Calculated properties

formula & symmetry & system & measured & method & remark & surface energy γ [J/m^2] \\
\hline
(107)-oriented Ag9 Mg5 surface & P4/mmm & - & - & r²SCAN & - & 0.98 \\
(011)-oriented As1 Rh2 Sn1 surface & P21/c & - & - & r²SCAN+rVV10 & - & 1.57 \\
(110)-oriented Bi1 Li1 S2 surface & Fdd2 & - & - & r²SCAN & - & 0.34 \\
SrRhGe3 & Cmmm & (101) surface & - & r²SCAN & - & 0.90 \\
(100)-oriented ordered In0.5Ga0.5F2 surface & Cc & - & - & r²SCAN & - & 0.14 \\
(20-1)-oriented La1 N3 Ni1 surface & C2/m & NM calculation & - & r²SCAN & - & 0.53 \\
(112)-oriented Al2 Cu1 N4 P1 surface & I-42m & - & - & r²SCAN & may be polar & 2.58 \\
Cs6Pb5InBr18 & P-1 & (101) surface & - & r²SCAN & perhaps lowered by a distortion & 0.15 \\
(221)-oriented Cr3Si-type Ti3Pt surface & - & - & - & r²SCAN & - & 2.27 \\
Mg3Te2Se & Cmc21 & (010) surface & - & r²SCAN+rVV10 & - & 0.48 \\
(312)-oriented As2 V1 surface & I4/mcm & - & - & r²SCAN & - & 1.00 \\
(0001)-oriented Mo1 S1 Se1 surface & P3m1 & - & - & r²SCAN+rVV10 & - & 0.19 \\
LiLu2CuSe4 & R3m & (0001) surface & - & r²SCAN+rVV10 & - & 0.51 \\
BaPb2TeSe2 & P-3m1 & (01-12) surface & - & r²SCAN+rVV10 & - & 0.37 \\
(01-12)-oriented Pb2 Ra1 Se2 Te1 surface & P-3m1 & - & - & r²SCAN+rVV10 & - & 0.35 \\
(410)-oriented O2 Ti1 surface & Pbca & - & O2 Ti1 (rutile, P42/mnm): mean surface energy = 2.2 J/m² (surface enthalpy) & r²SCAN & - & 1.18 \\
(211)-oriented Ca3 N1 Te1 surface & Pm-3m & - & - & r²SCAN & - & 0.38 \\
(130)-oriented Hf1 Mo7 N12 surface & Cm & - & - & r²SCAN & - & 1.93 \\
(11-20)-oriented Cd6 S1 Te5 surface & P31m & - & - & r²SCAN+rVV10 & - & 0.35 \\
(010)-oriented Ca2 Ni1 Si3 surface & Fmmm & NM calculation & - & r²SCAN & - & 1.25 \\
(102)-oriented In4 Sb3 Se1 surface & I-42m & - & - & r²SCAN+rVV10 & - & 0.44 \\
(10-1)-oriented Hf2 Rh7 Sb7 Ta4 surface & P1 & - & - & r²SCAN & may be polar & 1.77 \\
(21-31)-oriented Ba3 S7 Sn1 Ti1 surface & P63 & - & - & r²SCAN+rVV10 & perhaps lowered by a distortion & 0.65 \\
(102)-oriented Ba4 Bi1 Li1 Te3 surface & Pnma & - & - & r²SCAN+rVV10 & - & 0.50 \\